Computed values

Pd4Ag3Te (I4/mmm), neutral V_{Te}, 32 atoms per supercell, pure elements as reference / PET-MAD-S 1.6 (machine-learned potential) / formation energy 2.13 eV
Ag2Zn3Al2 (C2/m), neutral B_{i}, 28 atoms per supercell, pure elements as reference / DFT-HSE06 (remark: doubtful: it includes the strain energy of another functional's geometry) / formation energy 1.81 eV
Ca3Y3AgS8 (R-3m), neutral Ag_{i}, 30 atoms per supercell, pure elements as reference / PET-MAD-S 1.6 (machine-learned potential) / formation energy -0.10 eV
MgY2GeO6 (R-3), neutral Mg vacancy, 40-atom cell, from the pure elements / DFT-PBEsol / formation energy 8.50 eV